formula  space group  system  functional  surface energy [J/m²]
(11$\bar{2}$0) ordered Cd$_{0.5}$Zn$_{0.5}$O surface  P3m1  3.4 Å film  PET-MAD-S 1.6+D3(BJ) (machine-learned potential)  0.9